Computed values

r²SCAN predicts that a Zn atom (bonded to 4 O; 2.46 Å from the defect) at interstitial H (charge -1; as a hydroxyl; nearest metals Zn at 2.5 Å, In at 2.7 Å, Ga at 2.9 Å, In at 3.0 Å and In at 3.0 Å) in amorphous InGaZnO4 (cooled at 270 K/ps) (remark: such values missed their lab check; a learned potential made the glass; it may ionize in a larger cell; metals trap two of the electrons, and in HSE06 such forms are almost never as stable as charge +1) has an electric quadrupole interaction constant C_Q(⁶⁷Zn) of -20.1 MHz and an asymmetry parameter of the nuclear quadrupole interaction of 0.77.